First-principles data

Within r2SCAN ΔSCF on r2SCAN+rVV10 geometries, a C atom (in C8H8O2Ru; bonded to O and Ru, and to 3 Ru of the surface; one of 2 alike) of reacted tricarbonyl(1,3-cyclohexadiene)ruthenium (split into C8H8O2Ru (on Ru) and CO (on Ru)) on uncovered (0001) face of ruthenium (coverage 0.99 per nm²) (remark: not checked against measurements; other products may be lower) is found to have a core-level C 1s binding-energy shift (relative to C bonded to O and Ru in gaseous Ru(chd)(CO)3, after adding the adsorbate-free surface's work function) of -2.75 eV, an initial-state part of the C 1s shift (relative to C bonded to O and Ru in gaseous Ru(chd)(CO)3, after adding the adsorbate-free surface's work function) of 0.41 eV and a final-state (screening) part of the C 1s shift (relative to C bonded to O and Ru in gaseous Ru(chd)(CO)3, after adding the adsorbate-free surface's work function) of -3.16 eV.